Simulation summary

pristine molybdenum (110) substrate, surface Mo atom (bonded to 10 Mo, and to I of the adsorbate; level with the adsorbate-free surface's top heavy atom; one of 6 alike) beside intact adsorbed HfI4, areal coverage of 0.89 per square nanometer
functional: r2SCAN+rVV10
remark: partly dissociated, with a bond stretched by over 18%
Mo-Mo bond length (min): 2.65 angstrom
maximum bond distance r_max(Mo–Mo): 3.17 angstrom
bond length between surface Mo and adsorbate I: 2.92 angstrom

BN (F-43m), interstitial Ta
functional: DD-RSH-CAM
remark: the guest may have taken a host atom's site
shortest Ta–N bond length, q = +5: 1.82 angstrom
shortest Ta–N bond length, q = +4: 1.83 angstrom
shortest Ta–N bond length, q = +1: 1.83 angstrom